[TASK on r2SCAN geometries] c-Si (Fd-3m) at a substitutional In doping level of 3.9×10²⁰ cm⁻³ (atomic fraction 0.781%), periodic array of neutral dopants, at the undoped r2SCAN lattice, no spin-orbit coupling (remark: the same calculation in HSE06 missed its lab check): optical m* for p-type carriers = 0.348 m₀, unscreened plasma frequency = 1.24 eV
[LAK on r2SCAN geometries] InAlP₂ (space group P-4m2) with 12.5% of the Al atoms replaced by Mg (1.4×10²¹ cm⁻³), ordered alloy, periodic array of neutral dopants, at the undoped r2SCAN lattice, no spin-orbit coupling (remark: the same calculation in HSE06 missed its lab check): optical m* for p-type carriers = 0.769 m₀, unscreened plasma frequency = 1.56 eV
[TASK on r2SCAN geometries] c-Ge (Fd-3m) at a substitutional Cd doping level of 6.8×10²⁰ cm⁻³ (atomic fraction 1.56%), periodic array of neutral dopants, at the undoped r2SCAN lattice, no spin-orbit coupling, conduction band edge taken at L (remark: the same calculation in HSE06 missed its lab check; the band is ill-defined at some k-points; the mass is rough, as the band is strongly mixed): optical m* for p-type carriers = 0.322 m₀, unscreened plasma frequency = 2.42 eV
[HSE06 on r2SCAN+rVV10 geometries] hexagonal 2H-MoSe₂ (P63/mmc) with Mo sites 4.17% occupied by V (6.7×10²⁰ dopants/cm³), bulk layered crystal, periodic array of neutral dopants, at the undoped r2SCAN+rVV10 lattice, no spin-orbit coupling (remark: this method missed its lab check; the sampled k-points may miss some valleys): optical m* for p-type carriers = 0.957 m₀, unscreened plasma frequency = 0.985 eV
[TASK on r2SCAN geometries] cadmium-doped InAlP₂ (P-4m2) containing 3.4×10²⁰ cm⁻³ of substitutional Cd_In (3.12% of that sublattice), ordered alloy, periodic array of neutral dopants, at the undoped r2SCAN lattice, no spin-orbit coupling (remark: the same calculation in HSE06 missed its lab check; the mass is rough, as the band is strongly mixed): optical m* for p-type carriers = 0.617 m₀, unscreened plasma frequency = 0.872 eV
[r2SCAN meta-GGA] GaP:Zn (F-43m, N_Zn = 7.7×10²⁰ cm⁻³, 3.12% of Ga sites), periodic array of neutral dopants, at the undoped r2SCAN lattice, no spin-orbit coupling (remark: the same calculation in HSE06 missed its lab check): optical m* for p-type carriers = 0.462 m₀, unscreened plasma frequency = 1.52 eV